Mg2NF (101) [I4_1/amd] on V2Se9 (110) [C2/c] by r²SCAN+rVV10 with HSE06 band edges => VBO (Mg2NF − V2Se9) -0.73 eV, CBO (Mg2NF − V2Se9) 1.41 eV
VPd3/Si (111) by r²SCAN with HSE06 band edges (remark: this method failed its lab check) => Schottky barrier to the conduction band 0.53 eV, Schottky barrier to the valence band 0.59 eV
Cu2HgSiS4 (010) [Pmn2_1] on ThCu2P2 (10-11) [P-3m1] by r²SCAN+rVV10 with HSE06 band edges => VBO (Cu2HgSiS4 − ThCu2P2) -1.07 eV, CBO (Cu2HgSiS4 − ThCu2P2) 0.23 eV
substitutional Al on the Si site at the type-B NiSi2/Si(111) interface, 1.95×10¹⁴ atoms/cm² by DFT-r2SCAN (remark: the Fermi level reaches a band edge; an idealized interface; this method failed its lab check) => barrier height for electrons (ΦB,n) 0.74 eV, p-type Schottky barrier height 0.04 eV